formula	space group	system	theory	remark	result
bare CoSi2(111), ending in a Si-Co-Si trilayer	-	ordered monolayer of the carboxylic acid C7H6O2 (R-COOH → RCOO* + ½ H2, R = phenyl), 4.1 molecules per square nanometre, with 2 in the computational cell	optB88-vdW on rev-vdW-DF2 geometries	not checked against measurements; noisy by about 0.05 eV	work function of the bare surface 5.32 eV
AlCo	#221	random distribution of Al on the Co sublattice, orientational average without atomic motion, starting from ferromagnetic order, defects on 24% of cobalt positions or 11.8 out of 100 sites in the crystal	PBEsol + Kubo-Greenwood	functionals differ widely on it	single-spin-channel residual resistivity ρ0 (spin parallel to the initial magnetisation) 130 μΩ cm; spin-resolved residual resistivity for spin opposite to the starting magnetization 330 μΩ cm
elementary step N(CH₃)₂* → CH₃NCH₂* + H* at the Si/Ti-terminated (0001) surface of Ti₅Si₃	-	-	rev-vdW-DF2	this method missed its lab check; the program warned about an electronic state; the saddle has no imaginary mode on a rigid slab; the saddle is mainly another motion than the bond's breaking	activation barrier relative to the adsorbed reactant 0.78 eV
6-layer stack of BN in Ab Bc Ca Bc Ab Bc stacking	-	stacking notation starts at the bottom, capitals mark anions	r²SCAN+rVV10	not checked against measurements	areal binding energy per interlayer interface 21.71 meV Å⁻²
wurtzite GaN	-	vacancy-S pair (v_Ga–S_N), ground-state structure at each charge state q	DD-r²SCAN	not checked against measurements	lowest eigenvalue of the elastic dipole tensor in charge state 0 (positive for lattice expansion) 8.1 eV; P2 (q = 0), elastic dipole tensor eigenvalue with P1 ≤ P2 ≤ P3 (positive for expansion) 13.0 eV; largest eigenvalue of the defect force-dipole tensor at charge 0 (positive when the defect expands the lattice) 15.1 eV
HfZrO4	Pc	Al on Hf's site next to N on O's site, polar orthorhombic phase, Hf and Zr in alternate (001) planes, charge +3, spin 1/2, on the O site with 2 Hf and 1 Zr at a mean 2.11 Å, about C1 symmetry, nucleus: Zr with 7 O at 2.05 to 2.32 Å, 3.11 Å from the atom with the most spin	PBEsol on HSE06 geometries	the isotropic part lacks core polarization	⁹¹Zr anisotropic hyperfine coupling constant b (A∥ = a + 2b) -3.70 MHz
single Ar atom inserted into amorphous Ti₃₅Al₁₅N₅₀	-	in one cell, at the highest saddle of the easiest endless path, with nearby atoms Ti 2.41, Ti 2.49, Ti 2.60, N 2.64, N 2.66, Ti 2.66, N 2.72, N 2.76, Ti 2.84 Å away, without zero-point energy	PBEsol on rescaled r²SCAN geometries	not checked against measurements; the glass itself settled at a site, which makes this unsure; a most stable site has a host atom moved to another place, and a lower one may have been missed; an unconverged hop may be higher; for H in metallic glasses such barriers are mostly above the measured ones; a learned potential made the glass	activation energy of the diffusion coefficient 4.59 eV
reaction Ru(C6H6)(chd)* → Ru(C6H6)* + chd* on Ru(0001) precovered with 3.8 NH per nm²	-	1.59 nm² cell, chd: 1,3-cyclohexadiene	optB88-vdW//rev-vdW-DF2	the same calculation in rev-vdW-DF2 missed its lab check on clean surfaces' barriers; only an estimate, as no saddle converged	activation barrier relative to the adsorbed reactant 4.07 eV; saddle-point energy with respect to the gaseous reactant 3.02 eV
near-interface Al_In plus F in an a-HfO₂/a-In₂O₃ stack	-	in the amorphous In₂O₃, 6.7 Å away from interface 1	HSE06	one site in one model; shallow levels aren't counted; includes a wider rearrangement of the stack; a charge that is stable in HSE06 wasn't tried in r2SCAN	equilibrium trap charge state with EF at Ev of a-In₂O₃ 2 e; stable charge state at the CBM of amorphous In₂O₃ -1 e
SiO₂(101) (α-cristobalite, single SiOH: 4.9 nm⁻²)	-	C atom (in C10H26HfN3; bonded to 2 H, N and C; one of 5 alike) of the adsorbed product of the step O-Hf(NEt2)3* → O-Hf(NHEt)(NEt2)2* + CH2=CH2 (earlier: Hf(NEt2)4 binds at O-H and loses NEt2 as HNEt2), adsorbate coverage of 0.61 per nm²	HSE06 ΔSCF on r²SCAN+rVV10 geometries	not checked against measurements; the product may have lower forms	core-level C 1s binding-energy shift (relative to C bonded to 2 H, N and C in gaseous Hf(NEt2)4, a mean over 8 such atoms) 0.06 eV
reaction Mo(CH2CHCH2)Cp(CO)2* → Mo(cyclo[CCHCHCHCH])(CH2CHCH2)(CO)2* + H* on Mo(321) precovered with 10.8 NH per nm²	-	supercell area of 1.67 nm²	rev-vdW-DF2	this method missed its lab check on clean surfaces' barriers; an adsorbed state may be short-lived; it may split as it lands; the barrier may be far too high, as the top wasn't joined to the reactant; no saddle, as the path falls straight to the products	Ea along the proposed path (from the adsorbed reactant) 0.69 eV
4H-SiC	-	Zn at the Si position, 4H, hexagonal Si site, charge state -1, 1 unpaired electron	PBEsol	its small supercell probably lowers the symmetry; rough, as its electronic state depends on the k-points; sensitive to a small gap between the defect's levels	smallest eigenvalue of the on-site force-constant matrix of Zn 8.9 eV/Å²; intermediate principal on-site spring constant k_mid of zinc 12.6 eV/Å²; Zn self-force constant along the stiffest principal axis 13.4 eV/Å²
third intermediate in the aqueous cleavage of the Mo-O bond of MoO2(OH)-OMoO2OH (a cluster model of MoO3) by H2O2 (keeping its O-O bond)	-	3 further explicit waters, etchant at 1 mol/L, a path on which the metal first binds the new group; at this point: with the bond whole and a new group other than water on the metal	B3LYP-D4/C-PCM	-	Mo–O(leaving group) distance 1.992 Å
hydroxylated alpha-Al₂O₃ (0001) surface with 15.3 bridging OH groups per square nanometre	-	reaction O-Al(OiPr)2* + H2O → O-Al(OH)(OiPr)* + iPrOH (co-reactant's ligand exchange; following O-H* + Al(OiPr)3 → O-Al(OiPr)2* + iPrOH; the grafted Al is bonded to one O and two OH of the surface), 1.37 nm² supercell	r²SCAN+rVV10	not checked against measurements	energy of adsorption before reaction, with negative values for bound states -0.75 eV; E_rxn (separated products vs. separated reactants) 0.12 eV; ΔE_rxn from the separated reactants to the separated products, at the most favourable site found 0.04 eV; E(adsorbed products) − E(separated reactants), before desorption -0.42 eV; product desorption energy 0.54 eV
(2×1)-reconstructed Si₀.₅Ge₀.₅(100) surface with each dimer atom capped by a single hydrogen atom	-	reaction Si-H* + SiH2(NEt2)2 → Si-SiH2(NEt2)* + HNEt2 (ligand exchange on a hydrogen-ended surface), 1.22 nm² supercell	RPBE//r²SCAN+rVV10	not checked against measurements; one random arrangement of the alloy; the by-product is still bonded	E(adsorbed products) − E(separated reactants), before desorption 1.19 eV; product desorption energy -0.92 eV
bare Rh(111) substrate	-	ordered monolayer of the alcohol C8H18O (R-OH → RO* + ½ H2, R = octyl), 4.02 molecules per square nanometre, with 1 in the computational cell	rev-vdW-DF2	not checked against measurements	energy of reaction per attached molecule starting from the unfunctionalised substrate and the gas (negative if downhill) -0.95 eV; area-normalised energy of reaction between the uncoated substrate and the vapour (negative when exothermic) -3.8 eV/nm²; work function of the bare surface 5.46 eV